Computed values

According to G0W0@ωB97X-D3(BJ)//ωB97X-D3(BJ), gaseous (CH2SiH3)2 (name: 1,4-disilabutane) (remark: not checked against measurements) has a vertical ionization energy from occupied level 10 (counted from the HOMO, degenerate levels as one) of 20.7 eV and a vertical ionization energy from occupied level 11 (counted from the HOMO, degenerate levels as one) of 24.3 eV.